DFT results

At the optB88-vdW level, VPtS4 in C2/m, no. 12 shows a density of states within about 0.2 eV of the Fermi energy of 0.363 states/eV per atom, a spin polarization near the Fermi level of 75.12 % and a maximum local spin moment of 1.139 μB.

According to GGA-PBEsol, SrSnO3 in P4/mbm, no. 127 has a volumetric mass density of 6.389 g/cm^3, a mean distance to the closest neighbouring atom of 2.159 Å, a lattice constant a of 5.663 Å, a c-axis lattice parameter of 4.122 Å and an average Sn-site bond length (6 nearest neighbors) of 2.052 Å. As measured, SrSnO3 (orthorhombic, Pnma) has a density of 6.56 g/cm³ (powder, X-ray density).

At the CHGNet 0.3.0 (machine-learned potential) level, VN in Fm-3m, no. 225 (remark: without LO-TO splitting) shows a maximum zone-center phonon frequency (no LO-TO splitting) of 213 cm-1.

According to GGA-PBE, Li6NCl3 in I4/m, no. 87 has a volume per atom of 15.8 A^3/atom.

According to DFT-LDA, MgScLuO4 in I4mm, no. 107 has a ΔE_f of -3.27 eV atom⁻¹.

At the PBE+U level, CaV2O6 in Fm-3m, no. 225 (keeping the CaTa2O6 lattice) shows a maximum local spin moment of 0.255 μB.

At the GGA-PBE level, K4GeCS6 in P-62m, no. 189 shows a Θ_D (elastic) of 199.1 K.

According to CHGNet 0.3.0 (machine-learned potential), PdZn3 in P-6m2 (remark: doubtful: it relaxed to a cell whose proportions differ from the given one's by over 8%) has an elastic constant C44 of 4.75 GPa, a polycrystalline Poisson's ratio ν (Hill average) of 0.442, an aggregate compressional wave velocity V_P of 3.346 km s⁻¹, a polycrystalline transverse sound velocity of 1.079 km s⁻¹ and a Θ_D (elastic) of 147.9 K.